According to r2SCAN with HSE06 band edges, S on O's site in La3CuO2S3 (space group Pnma) (site 4c at 0.23 0.25 0.99) has a transition level above valence band (+1/0) of 0.03 eV and a transition level below conduction band (+1/0) of 1.80 eV.
According to r2SCAN+rVV10, RuCl2F (space group Immm) has a formation energy of -1.15 eV per atom.